Task: estimate the r2SCAN result for Nb1 O3 Ra1 (P6$_{3}$/mmc).
Answer: magnetic moment 0.1 μB/atom

Q: What does r2SCAN give for La3 O7 Ta1 (Pnma)?
A: The magnetic moment is 0.0 μB/atom.